Calculated properties

## Al(CH3CH(CH2)CH3)2/NiAl(100) (Al-terminated)
rev-vdW-DF2 results
remark: some starts fell apart, so it may be short-lived
shortest bond from adsorbate Al to surface Al: 2.71 Å
shortest C-Al distance (adsorbate C, surface Al): 2.13 Å
d_max(Al-C) within the adsorbate: 2.43 Å
longest carbon-carbon bond length in the adsorbate: 1.54 Å